## gas-phase dissociation SiMe2(iBu) → SiMe(iBu) + CH3
PBE0-D3(BJ)//ωB97X-D3(BJ) results
remark: not checked against measurements
bond dissociation energy at 0 K: 2.81 eV

## reaction Si(O)H(OH)(g) → Si(O)H(g) + OH(g)
ωB97M-V//ωB97X-D3(BJ) results
remark: not checked against measurements
bond dissociation energy at 0 K: 5.42 eV